{"formula": "the aqueous cleavage of the Mo-O bond of MoO2(OH)-OMoO2OH (a cluster model of MoO3) by HF2⁻ with NH4⁺", "case": "3 further explicit waters, etchant at 1 mol/L, its parts already together, a path on which the metal first binds the new group", "xc": "ωB97M-V/SMD//B3LYP-D4", "remark": "this method missed its lab check; the metal has fewer neighbors than in many solids, so may react far more easily than its film; the metal may hold too few waters; ωB97M-V's barriers on metals are below measured ones; forms with a further bridge, which can be much lower, were left out", "ΔE‡_elec(gas) contribution to ΔG‡ (25 °C) [kJ mol⁻¹]": -61.2, "contribution of implicit solvation to the free energy of activation at 25 °C [kJ mol⁻¹]": 2.3, "zero-point correction to the Gibbs free energy barrier at 25 °C [kJ mol⁻¹]": 12.5, "thermal correction to ΔH‡ at 25 °C (ZPE not included) [kJ mol⁻¹]": -5.1, "entropic contribution (−TΔS‡) to the Gibbs free energy of activation at 25 °C [kJ mol⁻¹]": 68.8}
{"formula": "gas-phase reaction HfCp(NMe2)3 + NH3 → Hf(NH2)(NMe2)3 + CpH", "xc": "CCSD(T)//PBE0-D3(BJ)", "remark": "not checked against measurements", "ΔH_rxn at 298 K [kJ mol⁻¹]": 84.3}
{"formula": "amorphous indium gallium oxide with an atomic In:Ga ratio of 1:2", "case": "O atom (bonded to 1 In and 3 Ga; to 1 In and 2 Ga without the defect; 3.75 Å from the defect) at an O vacancy (charge +2; the missing O was bonded to 2 In and 2 Ga; nearest metals In at 2.1 Å, Ga at 2.4 Å, Ga at 2.5 Å, In at 2.5 Å and Ga at 3.6 Å)", "xc": "r²SCAN", "remark": "such values missed their lab check; a learned potential made the glass", "electric quadrupole coupling constant C_Q of the O-17 nucleus [MHz]": 2.72, "electric field gradient asymmetry parameter": 0.55}
{"formula": "gas-phase reaction SiHF3 → SiHF2 + F", "xc": "a collision-limit estimate on r2SCAN-D4//PBE0-D3(BJ)", "remark": "not checked against measurements", "upper bound on log10(k∞/s⁻¹) at 200 °C": -55.2, "upper bound on log10(k∞/s⁻¹) at 300 °C": -42.5, "upper bound on log10(k∞/s⁻¹) at 400 °C": -33.5}
{"formula": "Ir adatom on Ir(111), 3% biaxial tension", "xc": "RPBE", "remark": "the same calculation in r2SCAN+rVV10 missed its lab check on metal adatoms", "E_ad, free-atom reference (negative for exothermic adsorption) [eV]": -5.330}
{"formula": "wet-etch step in which aqueous F⁻ breaks the Si-Ge bond of the SiGe cluster model Si(GeH₃)F₂-GeH₃", "case": "3 further explicit waters, etchant at 1 mol/L, associative path", "xc": "ωB97M-V/SMD//B3LYP-D4", "remark": "this method missed its lab check", "product-complex free energy at 25 °C, referenced to the free reactants [kJ mol⁻¹]": -109.9}
{"formula": "Si-O bond cleavage in Si(OH)₃-OH by HF₂⁻ in aqueous solution", "case": "3 further explicit waters, etchant at 1 mol/L, associative path", "xc": "PBE0-D3(BJ)/SMD//B3LYP-D4", "remark": "this method missed its lab check", "free energy of the pre-reaction complex with respect to the isolated reactants at 25 °C [kJ mol⁻¹]": 2.7, "free energy of TS1 (Si–F formation with H transfer) relative to the isolated reactants at 25 °C [kJ mol⁻¹]": 52.2, "Gibbs energy change from the separated reactants to the first intermediate (adduct) at 25 °C [kJ mol⁻¹]": 30.0, "ΔG(separated reactants → TS2) at 25 °C with 2 H transfers in TS2 [kJ mol⁻¹]": 36.0, "Gibbs free energy change from the separated reactants to the second intermediate, an adduct, at 25 °C [kJ mol⁻¹]": 28.6, "Gibbs energy ΔG of the Si–O bond-breaking transition state TS3 at 25 °C referenced to infinitely separated reactants [kJ mol⁻¹]": 33.6}
{"formula": "gaseous Hf(NH2)4⁺", "case": "doublet, cation of: tetraamidohafnium", "xc": "ωB97X-D3(BJ)", "shortest distance from the central hafnium atom to a ligand nitrogen atom [angstrom]": 2.005, "maximum centre-to-ligand Hf–N distance [angstrom]": 2.220, "smallest ∠(N–Hf–N) [°]": 88, "maximum N–Hf–N valence angle [°]": 118}